Computed values

Crystal  Space group  Theory  Remark  Polycrystalline shear wave velocity [km/s]  θ_D from the mean sound velocity [K]
Mn2FeRh2CoAl2  P-4m2, No. 115  DFT-PBEsol  -  3.441  496.3
SrRuFeO6  P-31c, No. 163  DFT-PBEsol  doubtful  3.010  429.2